- Nd2NCl2F [Ibam]: DFT-r2SCAN density 5.63 g/cm³, energy above competing phases -28 meV/atom